First-principles data

[GGA-PBEsol] Ba2GdSbO6 double perovskite: volume = 15.1 Å³ per atom
[PBEsol+DMFT] Fe4Co3PtB4 (space group Amm2): largest long-lived d-shell local moment in the paramagnetic state = 1.350 Bohr magnetons, largest instantaneous d-shell magnetic moment = 2.142 Bohr magnetons, quasiparticle mass renormalisation = 2.422
[HSE06+D3] C10H8N2S2 (space group #14), at 6 GPa: computed minimum direct energy gap = 3.288 eV, hole eff. mass (directional harmonic avg.) = 1.090 m_e
[GGA-PBEsol] Y3Sc2GaN6 (space group #25) (remark: doubtful: the gap is so narrow that the bands may be inverted): electron effective mass = 0.18 m_e
[SevenNet-0 (machine-learned potential)] TaSi3C4 (space group Amm2), at 3 GPa: volume = 11.2 Å³ per atom
[AM05] NiPt3Si8 (space group #221), +1.2% biaxial strain in the (110) plane: volume = 15.2 Å³ per atom
[DFT-LDA] ordered BeSiP1.5Sb0.5 (space group #5): hole eff. mass (directional harmonic avg.) = 0.287 m_e
[PET-OMat-S (machine-learned potential)] PdRu6Sn4 (space group #156): C11 = 223.8 GPa, C12 = 169.2 GPa, C13 = 120.4 GPa, C33 = 247.7 GPa, C44 = 28.59 GPa
[GGA-PBEsol] Rh2CoSe6 (space group C2/m): lattice parameter along the a axis = 18.32 angstrom, cell length b = 3.656 angstrom, length of lattice vector c = 4.828 angstrom, crystal density = 7.588 g/cm3, mean nearest-neighbour distance = 2.407 angstrom, lattice angle β of the conventional cell = 90.03 deg
[DFT-LDA] Ag2CoSnS4 (space group I-4), +1% biaxial strain in the (001) plane: magnetization M = 0.00 μ_B/atom
[DSH] SrYF5 (space group P4/mmm): computed energy gap = 11.66 eV
[GLLB-SC] Ca2B2SiO7 (space group #113), -2% uniaxial strain along [100]: electron effective mass = 0.57 m_e
[MGGAC] ordered Hg0.5Mg0.5Se0.5Te0.5 (space group #31): computed minimum direct energy gap = 1.539 eV
[SevenNet-l3i5 (machine-learned potential)] La4NiPt3Sn2 (space group #8) (remark: doubtful: it relaxed to a cell whose proportions differ from the given one's by over 8%): volume = 24.8 Å³ per atom
[DFT-LDA] Al2Ti2O7 (space group #12): computed minimum direct energy gap = 3.149 eV
[HSE12s] Zr2CoNiSi2 (space group #12), -1.5% uniaxial strain along [100]: volume = 14.5 Å³ per atom